DFT results

Formula  Space group  System  Method  Remark  sum of Si atomic spin populations [electrons]  sum of Zn atomic spin populations [electrons]
diamond cubic Si  #227  Zn_Si defect, q = 0, S = 1, approx. C3v  HSE06  the ground state is unsure; sensitive to the k-mesh  1.75  0.25